DFT results

At the r2SCAN ΔSCF level, the Be-F pair (Be$_{Ga}$–F$_{N}$) in hexagonal gallium mononitride (charge +1, atom: Be with 3 N at 1.70 to 1.71 Å, part of the defect) (remark: such values missed their lab check, which had only other elements; functionals differ on Be's initial-state shifts) shows an initial-state Be 1s binding-energy shift with respect to the Be_Ga defect with charge -1 of 0.77 eV and a core-hole screening contribution to the Be 1s binding-energy shift with respect to substitutional Be_Ga with charge -1 of 0.30 eV.
At the r2SCAN ΔSCF level, the Be-Cl pair (Be$_{Si}$–Cl$_{C}$) in 4H-carborundum (space group P6$_3$mc, No. 186) (4H polytype, charge +1, on the C site with 4 Si at 1.89 Å and the Si site with 4 C at 1.89 to 1.90 Å, atom: Be with 3 C at 1.80 to 1.81 Å and 1 Cl at 2.25 Å, part of the defect) (remark: such values missed their lab check, which had only other elements; functionals differ on Be's initial-state shifts) shows an initial-state Be 1s binding-energy shift with respect to the Be_Si defect with charge -2 of 1.52 eV and a core-hole screening contribution to the Be 1s binding-energy shift with respect to substitutional Be_Si with charge -2 of 0.31 eV.